Simulation summary

Formula	Space group	Case	Functional	Remark	Result
TiBiTe2	P-6m2	-	rSCAN	-	average DOS within approximately ±0.2 eV of the Fermi level 0.412 states/eV per atom; mean magnitude of the group velocity on the Fermi surface 5.422 10⁵ m/s; spin polarisation near the Fermi level 33.79 %; maximum local spin moment 0.650 Bohr magnetons
SrGaSi	P-6m2	-	OFR2	-	average DOS within approximately ±0.2 eV of the Fermi level 0.349 states/eV per atom; mean magnitude of the group velocity on the Fermi surface 6.284 10⁵ m/s
intermetallic ScPtRhIn	F-43m, #216	-	DFT-PBEsol	-	average DOS within approximately ±0.2 eV of the Fermi level 0.735 states/eV per atom; mean magnitude of the group velocity on the Fermi surface 4.585 10⁵ m/s; direction-averaged ω_p 5.729 eV; mean ρ_0 × λ over crystal directions 8.532 10⁻¹⁶ Ω m²
PtTe2	Pnnm	-	BEEF-vdW	-	average DOS within approximately ±0.2 eV of the Fermi level 0.673 states/eV per atom
Gd3ScO	Pm-3m	-	HISS	not the ground state	average DOS within approximately ±0.2 eV of the Fermi level 0.375 states/eV per atom; spin polarisation near the Fermi level 37.63 %; maximum local spin moment 7.262 Bohr magnetons
Fe2AlSi	P4/mmm	-3.6% biaxial strain in the (100) plane, other dimensions held	DFT (r2SCAN)	-	average DOS within approximately ±0.2 eV of the Fermi level 0.738 states/eV per atom; mean magnitude of the group velocity on the Fermi surface 3.128 10⁵ m/s; elastic strain energy 51.52 meV/atom; ⟨σ_∥⟩ (tension positive) -23.33 GPa
intermetallic MgAg5	F-43m, #216	-	hybrid DFT (HSE06)	-	average DOS within approximately ±0.2 eV of the Fermi level 0.319 states/eV per atom
intermetallic LaPd4Zn	Cmmm, #65	-	HISS	-	average DOS within approximately ±0.2 eV of the Fermi level 0.266 states/eV per atom; arithmetic mean of the Voigt and Reuss shear moduli 41.38 GPa; VRH-averaged elastic modulus E 111.5 GPa; Poisson's ratio from the Hill-averaged bulk and shear moduli 0.348; longitudinal wave velocity of the polycrystalline aggregate 4.303 km/s; transverse elastic wave velocity in the polycrystal 2.080 km/s
Bi2AsS	R-3m	-	DFT (LDA)	-	average DOS within approximately ±0.2 eV of the Fermi level 0.460 states/eV per atom; mean magnitude of the group velocity on the Fermi surface 9.132 10⁵ m/s
intermetallic RuPt	P4/mmm, #123	+1.8% [100]/[001] shear strain	DFT (LDA)	-	average DOS within approximately ±0.2 eV of the Fermi level 1.297 states/eV per atom; mean magnitude of the group velocity on the Fermi surface 4.977 10⁵ m/s; elastic strain energy 3.389 meV/atom; shearing stress (τ) 4.250 GPa
intermetallic Ba2NiCu	R3m, #160	lattice fixed to that of Ba2PtCu	rSCAN	-	average DOS within approximately ±0.2 eV of the Fermi level 0.907 states/eV per atom; mean magnitude of the group velocity on the Fermi surface 3.149 10⁵ m/s
Ga3InAsSb3	Cm, #8	1.5 GPa	vdW-DF-cx	-	average DOS within approximately ±0.2 eV of the Fermi level 0.396 states/eV per atom
intermetallic Pt5AlSn	P4/mmm, #123	-	LDA (VWN)	-	average DOS within approximately ±0.2 eV of the Fermi level 0.460 states/eV per atom
Ba4PN	P2/m	-	DFT (LDA)	-	average DOS within approximately ±0.2 eV of the Fermi level 0.627 states/eV per atom; direction-averaged ω_p 1.762 eV; mean ρ_0 × λ over crystal directions 48.49 10⁻¹⁶ Ω m²
intermetallic CrRh4	I4/mmm, #139	-	DFT (r2SCAN)	-	average DOS within approximately ±0.2 eV of the Fermi level 1.139 states/eV per atom
intermetallic ZnSc3Ru2	P4/mmm, #123	-	DFT-PBEsol	-	average DOS within approximately ±0.2 eV of the Fermi level 0.630 states/eV per atom; arithmetic mean of the Voigt and Reuss shear moduli 50.55 GPa; VRH-averaged elastic modulus E 132.8 GPa; elastic stiffness constant C11 206.2 GPa; elastic stiffness constant C12 90.67 GPa; elastic stiffness constant C13 83.88 GPa